Calculated properties

Crystal & Space group & Method & Remark & Bulk modulus [GPa] \\
\hline
Y$_2$ZrIn$_2$ & Immm, no. 71 & SevenNet-l3i5 (machine-learned potential) & doubtful: it relaxed to a cell whose proportions differ from the given one's by over 8% & 65 \\
ordered Al$_{0.5}$In$_{0.5}$Te$_{0.5}$S$_{2.5}$ & P1, no. 1 & DFT (PBEsol) & - & 23 \\
Ba2Bi2S5 & C2/m & DFT (PBEsol) & - & 52 \\
SrPt$_2$GaAl & I-4m2, no. 119 & MACE-MPA-0 (machine-learned potential) & - & 81 \\